Computed values

A C atom (in C12H27HfO3; bonded to 3 H and C; one of 9 alike) of the adsorbed product of the step O-H* + Hf(OtBu)4 → O-Hf(OtBu)3* + tBuOH on hydroxylated α-Al2O3(0001), with 15.3 bridging OH per nm² (coverage 0.73 per nm²) was studied in PBEsol ΔSCF on r2SCAN+rVV10 geometries (remark: not checked against measurements; the product may have lower forms), where its core-level C 1s binding-energy shift (relative to C bonded to 3 H and C in gaseous Hf(OtBu)4) equals -1.34 eV.
Within HSE06 ΔSCF on r2SCAN+rVV10 geometries, a C atom (in C4H10AlO; bonded to 3 H and C; one of 2 alike) of the adsorbed product of the step N-H* + AlMe2(OiPr) → N-AlMe(OiPr)* + CH4 on AlN(10-10) with one NH2 adsorbed at each top-layer Al site and one H at each top-layer N site (surface coverage 1.08 nm⁻²) (remark: not checked against measurements; the product may have lower forms) is found to have a C 1s BE shift from gas-phase Al(CH3)2(OiPr) (reference atom: C bonded to 3 H and C) of -1.01 eV.
Within PBEsol ΔSCF on HSE06 geometries, a C atom (bonded to 1 C at 1.65 Å and 3 Si at 1.92 to 1.93 Å; bonded to the added C; 6.3 Å into the 4H-SiC from the interface at the Si face (0001) of 4H-SiC) at C on Si's site (charge 0; 5.8 Å into the 4H-SiC from the interface at the Si face (0001) of 4H-SiC) in a stack of nitrided SiO2 layer on the basal faces of 4H-SiC (remark: atoms' shifts narrowly missed their lab check; one small model of the interface) is found to have a C 1s binding energy minus its average over interior sites of the 4H-SiC without the defect of 0.62 eV, a C 1s ΔBE (initial-state part, ref. mean BE inside 4H-SiC without the defect) of 0.72 eV and a core-hole screening component of the carbon 1s XPS shift from the mean peak position inside the 4H-SiC without the defect of -0.10 eV.
A C atom (in C6H20HfN3O3Zr; bonded to 3 H and N; one of 6 alike) of the adsorbed product of the step Hf-O-H* + Zr(NMe2)4 → Hf-O-Zr(NMe2)3* + HNMe2 (earlier: HfCl4 binds at O-H and loses Cl as HCl, then H2O replaces the grafted group's Cl with OH, releasing HCl (three times)) on SiO2(101) (α-cristobalite, single SiOH: 4.9 nm⁻²) (surface coverage 0.61 nm⁻²) was studied in HSE06 ΔSCF on r2SCAN+rVV10 geometries (remark: not checked against measurements; the product may have lower forms), where its C 1s binding energy shift with respect to C bound to 3 H and one N in gas-phase TDMAZr equals -0.22 eV.
Within PBEsol ΔSCF on r2SCAN+rVV10 geometries, a C atom (bonded to 3 H and N; one of 2 alike) of intact adsorbed SiH3(NMe2) on bare (110) face of RuAl (surface coverage 1.00 nm⁻²) (remark: not checked against measurements; at best metastable, as a reacted form is lower) is found to have a core-level C 1s binding-energy shift (relative to C bonded to 3 H and N in gaseous SiH3(NMe2), after adding the adsorbate-free surface's work function) of -1.03 eV.
Within RPBE ΔSCF on r2SCAN+rVV10 geometries, a C atom (bonded to O and Ru of the surface) of reacted CF (split into CO (with O from the slab, on Ru) and F (on Ru)) on Ru(0001) surface with a 1/4 ML p(2×2) oxygen adlayer in hcp hollow sites (surface coverage 0.99 nm⁻²) (remark: not checked against measurements; other products may be lower) is found to have a carbon 1s core-electron binding energy shift (ΔCEBE) from C bonded to 4 H in gaseous CH4, after addition of the work function of the surface without adsorbate of -0.38 eV.
A C atom (in C6H5CoO; bonded to H, 2 C and Co; one of 5 alike) of the adsorbed product of the step CoCp(CO)2 → Co(C5H5)(CO)* + CO* on bare Mo(110) (coverage 0.89 per nm²) was studied in RPBE ΔSCF on r2SCAN+rVV10 geometries (remark: not checked against measurements; the product may have lower forms), where its core-level C 1s binding-energy shift (relative to C bonded to H, 2 C and Co in gaseous CoCp(CO)2, after adding the adsorbate-free surface's work function) equals -1.57 eV.
Within PBEsol ΔSCF on r2SCAN+rVV10 geometries, a C atom (bonded to H, N and C, and to Rh of the surface; one of 2 alike) of intact adsorbed pyridine on bare Rh(111) surface (surface coverage 1.01 nm⁻²) (remark: not checked against measurements) is found to have a core-level C 1s binding-energy shift (relative to C bonded to H, N and C in gaseous pyridine, after adding the adsorbate-free surface's work function) of -1.22 eV.
Within r2SCAN ΔSCF on r2SCAN+rVV10 geometries, a C atom (in C2H6Al; bonded to 3 H and Al; one of 2 alike) of the adsorbed product of the step N-H* + AlMe3 → N-AlMe2* + CH4 on β-Si3N4 (0001) with surface densities of 6.0 nm⁻² for NH2 and 6.0 nm⁻² for NH (surface coverage 0.67 nm⁻²) (remark: not checked against measurements; the product may have lower forms) is found to have a chemical shift of the carbon 1s binding energy relative to carbon bound to 3 H and Al in vapour-phase trimethylaluminium of -2.62 eV, an initial-state C 1s binding-energy shift vs. C bound to 3 H and Al in gas-phase trimethylaluminum of -1.29 eV and a final-state (screening) part of the C 1s shift (relative to C bonded to 3 H and Al in gaseous AlMe3) of -1.33 eV.
Within r2SCAN ΔSCF on r2SCAN+rVV10 geometries, a C atom (bonded to 3 H and O) of intact adsorbed MeOH on a-HfO2 (6.7 OH/nm²) (surface coverage 0.84 nm⁻²) (remark: not checked against measurements; one small patch, and a learned potential made the glass) is found to have a BE(C 1s) − BE(1s of C bonded to 3 H and O in gaseous MeOH) of -1.25 eV, an initial-state part of the C 1s shift (relative to C bonded to 3 H and O in gaseous MeOH) of 0.26 eV and a final-state (screening) part of the C 1s shift (relative to C bonded to 3 H and O in gaseous MeOH) of -1.51 eV.
Within HSE06 ΔSCF on r2SCAN+rVV10 geometries, a C atom (in C9H24HfN3; bonded to 3 H and C; one of 3 alike) of the adsorbed product of the step O-H* + Hf(NEtMe)4 → O-Hf(NEtMe)3* + HNEtMe on (2×1)-reconstructed Ge(100) surface with one Ge–OH and one Ge–H per dimer, all Ge–OH on the same side of the row (surface coverage 0.78 nm⁻²) (remark: not checked against measurements; the product may have lower forms) is found to have a C 1s photoelectron peak shift on the binding-energy scale, taking C bonded to 3 H and one C in vapor-phase TEMAH as zero of -0.46 eV.
Within PBEsol ΔSCF on r2SCAN+rVV10 geometries, a C atom (bonded to 3 H and O) of intact adsorbed MeOH on bare Ir(111) surface (surface coverage 0.98 nm⁻²) (remark: not checked against measurements) is found to have a core-level C 1s binding-energy shift (relative to C bonded to 3 H and O in gaseous MeOH, after adding the adsorbate-free surface's work function) of -1.01 eV.